Simulation summary

Calculations on a Mn-for-Hf substitution (Mn_Hf) in monoclinic hafnium oxide (space group P2_1/c, monoclinic) (charge 0, spin 3/2, about C1 symmetry, nucleus: Hf with 7 O at 2.04 to 2.22 Å, 3.1 Å from the atom with the most spin) with r2SCAN on HSE06 geometries (remark: hardly checked against measurements for such a metal; the isotropic part lacks core polarization) yield an isotropic ¹⁷⁷Hf hyperfine coupling a of 8.46 MHz and an axial ¹⁷⁷Hf hyperfine coupling b (A∥ = a + 2b) of 0.53 MHz.